SiHCl3 adsorbed on TiN(111), with a full layer of O in the places of the next N, and H on one O in three, coverage 1.08 per nm², intact
functional: rev-vdW-DF2
remark: not checked against measurements; an idealized termination
electronic adsorption energy ΔE<sub>ads</sub>, exothermic negative: -0.44 eV

Al<sub>2</sub>O<sub>3</sub>(0001) (α phase, clean surface), C atom (bonded to 3 C and Ru; one of 2 alike) of intact adsorbed Ru(EtCp)2, areal coverage of 0.73 per square nanometer
functional: PBEsol ΔSCF on r2SCAN+rVV10 geometries
remark: not checked against measurements
core-level C 1s binding-energy shift (relative to C bonded to 3 C and Ru in gaseous Ru(EtCp)2): 0.36 eV

Ta(NtBu)(NEt2)3 adsorbed on fluorinated wurtzite ZnO(10-10), with 11.9 F per nm², coverage 0.50 per nm², intact
functional: HSE06-D3//r2SCAN+rVV10
remark: not checked against measurements; the surface is metastable, as it has a lower form; a bond of the surface opens
electronic adsorption energy ΔE<sub>ads</sub>, exothermic negative: -2.22 eV

bare Ru(0001), bis(ethylcyclopentadienyl)ruthenium adsorbed on a full inhibitor layer of pivalic acid (bound by tBuCOOH → C5H9O2* + ½ H2; 3.8 per nm²), less one molecule per cell,, 1.57 nm² cell
functional: r2SCAN+rVV10
remark: not checked against measurements; the inhibitors move aside, over an unknown barrier
adsorption energy of the intact molecule, negative when bound: -0.65 eV

clean (101) facet of anatase-phase TiO<sub>2</sub>, ordered monolayer of the thiol C2H6S (R-SH → RS* + H*, R = ethyl, H* on a surface anion)
functional: optB88-vdW on rev-vdW-DF2 geometries
remark: not checked against measurements; a small difference, which magnifies errors; at one density or more, protons moved, so the layer isn't quite the equation's product
incremental reaction energy per added molecule (2.58 → 3.45 nm⁻², negative if exothermic): -1.0 eV
incremental reaction energy per added molecule (3.45 → 5.17 nm⁻², negative if exothermic): -0.9 eV

gas-phase reaction ZrMe4 + H2O → ZrMe3(OH) + CH4
functional: ωB97M-V//PBE0-D3(BJ)
remark: not checked against measurements; the reactants first form a complex; the barrier from the reactants' complex may be much higher
apparent enthalpy barrier of the single step at 298 K, relative to infinitely separated reactants: -13.8 kJ/mol
ΔG^‡ at 298 K, 1 bar for one step, referenced to isolated reactants: 29 kJ/mol
ΔG^‡ at 500 K, 1 bar for one step, referenced to isolated reactants: 57 kJ/mol
ΔG^‡ at 700 K, 1 bar for one step, referenced to isolated reactants: 85 kJ/mol

rhombohedral Sb2Te3 in R-3m, Fe on Sb's site
functional: r2SCAN+rVV10
unpaired electron count at charge 0: 5
unpaired electron count at charge -1: 4
on-site magnetic moment of Fe in the 0 charge state, integrated over the PAW sphere: 3.50 Bohr magnetons
on-site magnetic moment of Fe in the -1 charge state, integrated over the PAW sphere: 3.33 Bohr magnetons

gaseous MoF5(NH2), name: amidopentafluoromolybdenum
functional: binary-encounter-Bethe (BEB) theory on Hartree-Fock orbitals with an ωB97M-V threshold
remark: not checked against measurements; Hartree-Fock's electronic state may differ from DFT's
⟨σ<sub>ion</sub> v⟩ for Maxwellian electrons at kT_e = 2 eV: 3.6e-17 m³/s
⟨σ<sub>ion</sub> v⟩ for Maxwellian electrons at kT_e = 3 eV: 4.4e-16 m³/s
⟨σ<sub>ion</sub> v⟩ for Maxwellian electrons at kT_e = 5 eV: 4.6e-15 m³/s
⟨σ<sub>ion</sub> v⟩ for Maxwellian electrons at kT_e = 10 eV: 3.8e-14 m³/s